Task: estimate the revPBE result for Ni3AgCu2Bi2 (Pmm2).
Answer: electronic density of states near the Fermi level (within about 0.2 eV) 0.665 states/eV per atom

Q: What does DFT (LDA) give for a two-dimensional (2D) nanosheet of ZrTe2 (isotropic in-plane strain of +3%) (remark: doubtful)?
A: The electronic density of states near the Fermi level (within about 0.2 eV) is 0.289 states/eV per atom.

Q: What does DFT-PBEsol give for CoPt3Ge2Si2 (P4mm) (in the unit cell of CoNi3Ge2Si2)?
A: The electronic density of states near the Fermi level (within about 0.2 eV) is 0.168 states/eV per atom.

Task: estimate the DFT-PBEsol result for RuCo2Si6 (Immm) (at 2.5 GPa).
Answer: electronic density of states near the Fermi level (within about 0.2 eV) 0.435 states/eV per atom

Task: estimate the DFT (LDA) result for Y5N3P2 (R-3m) (in the unit cell of Sc5N3P2).
Answer: electronic density of states near the Fermi level (within about 0.2 eV) 0.235 states/eV per atom

Q: What does DFT-PBEsol give for HfZr3CN3 (P3m1)?
A: The electronic density of states near the Fermi level (within about 0.2 eV) is 0.265 states/eV per atom.

Q: What does SCAN give for NbP (P-6m2)?
A: The electronic density of states near the Fermi level (within about 0.2 eV) is 0.239 states/eV per atom and the average Fermi velocity is 3.343 10⁵ m/s.

Q: What does DFT (LDA) give for HfZrSe2Te2 (Pm) (-2.4% uniaxial strain along [001], other dimensions held)?
A: The electronic density of states near the Fermi level (within about 0.2 eV) is 0.239 states/eV per atom, the strain energy per atom is 5.306 meV atom⁻¹ and the longitudinal stress in uniaxial tension (+) or compression (−) is -2.548 GPa.

Q: What does DFT-PBE give for GaAlNAs (Pmm2) (in the unit cell of GaAlNP)?
A: The electronic density of states near the Fermi level (within about 0.2 eV) is 0.142 states/eV per atom.

Task: estimate the rSCAN result for Be2TaScSn2 (P-3m1) (pressurized to 4 GPa).
Answer: electronic density of states near the Fermi level (within about 0.2 eV) 0.229 states/eV per atom

Q: What does PBE+D3(BJ) give for WMoP2I2 (P-6m2)?
A: The electronic density of states near the Fermi level (within about 0.2 eV) is 0.658 states/eV per atom.

Task: estimate the PBE+SOC result for Nb.
Answer: electronic density of states near the Fermi level (within about 0.2 eV) 1.472 states/eV per atom and average Fermi velocity 5.717 10⁵ m/s

Task: estimate the DFT-PBEsol result for Sc3TiN4 (Pm-3m) (+1.5% biaxial strain parallel to (110)).
Answer: electronic density of states near the Fermi level (within about 0.2 eV) 0.172 states/eV per atom

Q: What does DFT-PBEsol give for W2MoCrC4 (Pmm2) (-1% biaxial strain parallel to (001))?
A: The electronic density of states near the Fermi level (within about 0.2 eV) is 0.215 states/eV per atom, the strain energy per atom is 5.358 meV atom⁻¹ and the mean in-plane stress (negative in compression) is -8.721 GPa.

Q: What does AM05 give for a two-dimensional (2D) nanosheet of HfTaSSe3?
A: The electronic density of states near the Fermi level (within about 0.2 eV) is 0.327 states/eV per atom.

Task: estimate the revTPSS result for NiCu5Al2 (R-3m).
Answer: electronic density of states near the Fermi level (within about 0.2 eV) 0.316 states/eV per atom

Q: What does LAK give for VTi3Si2Ge2 (Pm) (+1.2% biaxial strain parallel to (010))?
A: The electronic density of states near the Fermi level (within about 0.2 eV) is 0.483 states/eV per atom.

Task: estimate the revTPSS result for rock-salt CdTe (Fm-3m) (-1.5% uniaxial strain along [110]).
Answer: electronic density of states near the Fermi level (within about 0.2 eV) 0.388 states/eV per atom and average Fermi velocity 5.324 10⁵ m/s

Task: estimate the PBE+SOC result for PdCu5 (C2/m) (+1.6% biaxial strain parallel to (010)).
Answer: electronic density of states near the Fermi level (within about 0.2 eV) 0.337 states/eV per atom

Q: What does rSCAN give for Ti3Al5 (Pmmm) (-1.5% biaxial strain parallel to (001))?
A: The electronic density of states near the Fermi level (within about 0.2 eV) is 0.536 states/eV per atom.

Task: estimate the DFT-r2SCAN result for B20 MnSi (P213) (+1.6% uniaxial strain along [111]) (remark: doubtful: the run may have ended in a false, metastable or unconverged electronic or spin state).
Answer: electronic density of states near the Fermi level (within about 0.2 eV) 0.472 states/eV per atom, spin polarization around the Fermi energy 3.65 % and maximum atom-resolved spin moment 2.163 μB
When unstrained MnSi (B20, P213) is measured, the ordered moment is 0.4 μB (for Mn, approximate, low-temperature helical phase).

Task: estimate the MS2 result for CuTlO2 (P63/mmc) (remark: doubtful).
Answer: electronic density of states near the Fermi level (within about 0.2 eV) 0.262 states/eV per atom

Task: estimate the revTPSS result for δ′-Ti2N (-2.4% biaxial strain parallel to (001)).
Answer: electronic density of states near the Fermi level (within about 0.2 eV) 0.406 states/eV per atom, strain energy per atom 27.70 meV atom⁻¹ and mean in-plane stress (negative in compression) -13.81 GPa

Task: estimate the DFT-PBEsol result for Pb4Ge5C (R3m) (in the unit cell of Sn4Ge5C).
Answer: electronic density of states near the Fermi level (within about 0.2 eV) 0.265 states/eV per atom